ordered Hg0.5Zn0.5S0.5Te0.5 (I212121, No. 24), +0.75% [001] uniaxial strain
functional: vdW-DF3-opt2
volume: 27.1 Å³ per atom

NiSn2 (Fm-3m, No. 225)
functional: DFT (PBEsol)
volume: 19.8 Å³ per atom

ordered In0.75Al0.25As0.75Sb0.25 (Pmm2, No. 25), under 1 GPa
functional: CHGNet 0.3.0 (machine-learned potential)
remark: doubtful: it relaxed to a cell whose proportions differ from the given one's by over 8%
volume: 28.4 Å³ per atom

ordered Ga0.25Al0.75P0.25As0.75 (Pm, No. 6)
functional: DFT-LDA
volume: 21.8 Å³ per atom

Ag2MgSr (R-3m, No. 166)
functional: r2SCAN+SOC
volume: 26.2 Å³ per atom

Ba3O7Sn2 (Cmmm, No. 65), biaxially strained by +1% in the (001) plane
functional: MACE-MPA-0+D3(BJ) (machine-learned potential)
volume: 16.1 Å³ per atom

NZr2 (I41/amd, No. 141)
functional: r2SCAN+SOC
volume: 16.4 Å³ per atom

CrGe2 (I4/mmm, No. 139)
functional: DFT (PBEsol)
volume: 13.5 Å³ per atom